Simulation summary

Q: What does vdW-DF-cx give for a two-dimensional crystal of Ga₂TeSe (+2% uniaxial strain along the shortest lattice vector)?
A: The theoretical band gap is 1.2 eV.